Calculated properties

When substitutional Bi on the Ge site in orthorhombic CdCuGe [Ima2, no. 46] (on 1 of 8 sublattice sites) is calculated with PBE, the density of states within about 0.4 eV of the Fermi level is 0.344 states/eV per atom.
When rhombohedral TiTaC₂ [R3̄m, no. 166] is calculated with AM05, the density of states within about 0.4 eV of the Fermi level is 0.290 states/eV per atom.
When monoclinic Hf₅Nb₃N₈ [P2/m, no. 10] is calculated with revPBE, the density of states within about 0.4 eV of the Fermi level is 0.295 states/eV per atom.
When a neutral Ir-on-Al antisite in B2 IrAl (32 atoms/cell) is calculated with PBEsol, the density of states within about 0.4 eV of the Fermi level is 0.363 states/eV per atom.
We ran r²SCAN+D3(BJ) on substitutional Lu on the Ag site in Heusler LiAg₂In (on 1 of 16 sublattice sites) and found that its density of states within about 0.4 eV of the Fermi level is 0.325 states/eV per atom.
We ran r2SCAN on trigonal Mn₉Ag₂IrN₃ [P3̄m1, no. 164] and found that its density of states within about 0.4 eV of the Fermi level is 0.407 states/eV per atom, its spin polarisation near the Fermi level is -27.52 % and its largest spin moment on one atom is 3.602 μB.
When cubic HfSc₃N₄ [Pm3̄m, no. 221] is calculated with r2SCAN, the density of states within about 0.4 eV of the Fermi level is 0.145 states/eV per atom.
When hexagonal BaTaS₃ [P6₃/mmc, no. 194] is calculated with PBE (remark: doubtful), the density of states within about 0.4 eV of the Fermi level is 0.259 states/eV per atom.
When In substituting for Sn in SnPtSe4 [P2/m] (1 in 4) is calculated with r²SCAN+rVV10, the density of states within about 0.4 eV of the Fermi level is 0.248 states/eV per atom.
When a neutral H interstitial in Ti2PtAu [P4/mmm] (32-atom cell) is calculated with PBEsol, the density of states within about 0.4 eV of the Fermi level is 1.062 states/eV per atom.
When tetragonal CsTeO₄ [I4₁/amd, no. 141] is calculated with PBEsol, the density of states within about 0.4 eV of the Fermi level is 0.832 states/eV per atom.
We ran PBE on tetragonal Pt₄SiGe₃ [I4mm, no. 107] and found that its density of states within about 0.4 eV of the Fermi level is 0.204 states/eV per atom.
When Li4Na2HgPb [P4/mmm] is calculated with r2SCAN, the density of states within about 0.4 eV of the Fermi level is 0.374 states/eV per atom.
When 1T-TaSe2 [P-3m1] (under -2.25% of biaxial strain in the (0001) plane) is calculated with WC, the density of states within about 0.4 eV of the Fermi level is 0.444 states/eV per atom.
When monoclinic TiMoAl₆ [C2/m, no. 12] is calculated with r²SCAN+rVV10, the density of states within about 0.4 eV of the Fermi level is 0.251 states/eV per atom.
When substitutional O on the B site in hexagonal MnB₂ (manganese diboride) [P6/mmm, no. 191] (on 1 of 16 sublattice sites) is calculated with r2SCAN, the density of states within about 0.4 eV of the Fermi level is 0.209 states/eV per atom, the spin polarisation near the Fermi level is 2.36 %, the net spin moment of the cell is 0.725 μB and the largest spin moment on one atom is 3.348 μB.
We ran PBE on monoclinic Ta₃Al₃C₅ [Cm, no. 8] and found that its density of states within about 0.4 eV of the Fermi level is 0.281 states/eV per atom.
When monoclinic GeC₃Si₆ [Cm, no. 8] is calculated with PBEsol, the density of states within about 0.4 eV of the Fermi level is 0.131 states/eV per atom.
We ran AM05 on substitutional Al on the Sn site (site 2 of 2) in monoclinic Sn₂Si₃Ge₅ [Cm, no. 8] (on 1 of 6 sublattice sites) and found that its density of states within about 0.4 eV of the Fermi level is 0.102 states/eV per atom.
We ran r2SCAN on substitutional Al on the Sn site (12-fold site) in quasi-skutterudite Ca₃Rh₄Sn₁₃ (on 1 of 26 sublattice sites) and found that its density of states within about 0.4 eV of the Fermi level is 0.364 states/eV per atom.
When NaCl-type hafnium monocarbide is calculated with r2SCAN, the density of states within about 0.4 eV of the Fermi level is 0.124 states/eV per atom.
When rhombohedral AlBSb₂ [R3m, no. 160] is calculated with PBE, the density of states within about 0.4 eV of the Fermi level is 0.085 states/eV per atom.
We ran PBEsol on substitutional K on the Ba site in tetragonal BaFe₂PAs [I4mm, no. 107] (on 1 of 5 sublattice sites) and found that its density of states within about 0.4 eV of the Fermi level is 0.756 states/eV per atom.
We ran r2SCAN on orthorhombic MgIn₂Sn [Cmmm, no. 65] (remark: doubtful) and found that its density of states within about 0.4 eV of the Fermi level is 0.389 states/eV per atom.